1. As substituting for Si at the Σ5 (001) twist grain boundary in diamond-cubic Si, substituting for Si 1.1 Å from the boundary plane, charge 0, one solute atom per 1.48 nm²: r2SCAN meta-GGA (remark: not checked against measurements; a carrier is delocalized, so it depends on the cell's size) segregation energy from a substitutional site in bulk Si (negative if bound) -0.27 eV